* orthorhombic Ta<sub>3</sub>Nb<sub>3</sub>Sn<sub>2</sub> [Pmm2]: LAK (remark: doubtful) density of states within about 0.4 eV of the Fermi energy 0.853 states/eV per atom
* monoclinic AlW<sub>2</sub>Mo<sub>3</sub> [Pm]: SevenNet-0 (machine-learned potential) V/N 16 Å³ per atom
* orthorhombic BaCaZr<sub>2</sub>O<sub>6</sub> [Imm2]: LDA theoretical energy band gap 3.7 eV
* orthorhombic HfTi<sub>3</sub>N<sub>2</sub> [Pmn2<sub>1</sub>]: PBEsol density of states within about 0.4 eV of the Fermi energy 0.507 states/eV per atom
* orthorhombic InCl(1 0 0) [Cmcm], 6.4 Å film: PBEsol theoretical energy band gap 1.6 eV
* Bi2Sb2Se3TeS2 [Pm]: PET-MAD-S 1.6+D3(BJ) (machine-learned potential) Γ-point frequency of the computational cell's topmost phonon branch 235.9 cm-1, enthalpy of mixing ΔH<sub>mix</sub> from the Pm end members Bi<sub>2</sub>Sb<sub>2</sub>Se<sub>3</sub>Te<sub>3</sub> and Bi<sub>2</sub>Sb<sub>2</sub>Se<sub>3</sub>S<sub>3</sub> 0.656 meV/atom
* orthorhombic ZrRuP(0 0 1), 3.6 Å film: PBEsol surface energy σ 2.4 J m-2
* tetragonal ZnCd<sub>3</sub>Se<sub>4</sub> [I-42m], isolated sheet, 5 layers: HSE06@PBE theoretical energy band gap 1.7 eV
* orthorhombic K<sub>2</sub>PdBr<sub>3</sub>Cl [Amm2]: rSCAN (remark: doubtful: it includes the strain energy of another functional's geometry) enthalpy of mixing ΔH<sub>mix</sub> from the P4/mmm end members K<sub>2</sub>PdBr<sub>4</sub> and K<sub>2</sub>PdCl<sub>4</sub> 0.864 meV/atom
* bcc In(1 1 1), 18.7 Å film: PBE (remark: doubtful) density of states within about 0.2 eV of the Fermi energy 0.373 states/eV per atom
* rhombohedral NaBiSeTe(11-20) [R3m], 6.5 Å film: SevenNet-0 (machine-learned potential) surface energy σ 0.4 J m-2
* luzonite-type In<sub>3</sub>GaAs<sub>4</sub> [P-43m], neutral As vacancy, 32-atom cell, from the pure elements: MACE-MPA-0 (machine-learned potential) ΔE<sub>f</sub> 1.9 eV
* rock-salt YAs(0 0 1), 14.6 Å film: r2SCAN density of states within about 0.2 eV of the Fermi energy 0.056 states/eV per atom
* cubic perovskite KMnF<sub>3</sub>: PBEsol maximum local spin moment 4.366 μ_B [measured: ordered moment 5.1 μB (perovskite, for Mn, neutron diffraction)]
* hexagonal Mn<sub>3</sub>Ga(0001), 6.3 Å film: PBE (remark: not the ground state; doubtful: the cells may be in different spin or electronic states, so their differences needn't come from the stated change) magnetization M 0.8 Bohr magnetons per atom
* monoclinic In<sub>2</sub>GaAl<sub>3</sub>N<sub>6</sub> [Cm], substitutional O impurity at the N site (next to 3 Al and 1 In), 1 in 18: PBE (remark: doubtful: it includes the strain energy of another functional's geometry) substitution energy E<sub>sub</sub> -1.5 eV